Computed values

Calculations on a Cl atom (bonded to Ta, and to Hf of the surface; Cl-Ta 2.53 Å, Cl-surface Hf 2.89 Å) of intact adsorbed TaCl5 on hydroxylated monoclinic HfO2 (-111) facet with 2.3 terminal OH and 2.3 μ-OH groups per nm² (adsorbed at an areal density of 0.76/nm²) with PBEsol ΔSCF on r2SCAN+rVV10 geometries (remark: not checked against measurements; a bond of the surface opens) yield a core-level Cl 2p3/2 binding-energy shift (relative to Cl bonded to Ta in gaseous TaCl5, a mean over 5 such atoms) of -2.19 eV.
With HSE06 ΔSCF on r2SCAN+rVV10 geometries, we obtain for a Cl atom (in Cl4Ta; bonded to Ta) of reacted TaCl5 (split into Cl4Ta (on Al and N) and Cl (on Al)) on clean AlN(10-10) surface (adsorbed at an areal density of 1.08/nm²) (remark: not checked against measurements; other products may be lower) a core-level Cl 2p3/2 binding-energy shift (relative to Cl bonded to Ta in gaseous TaCl5, a mean over 5 such atoms) of -2.58 eV.